When the (11-20) Co2La surface (#191) (3.9 Å film) is calculated with r2SCAN, the electron work function is 3.33 eV. We ran EV93 on a (110)-oriented slab of Pt4Ta3 (about 7 Å thick, with Mo for the outermost Ta) (remark: doubtful) and found that its electron work function is 4.19 eV.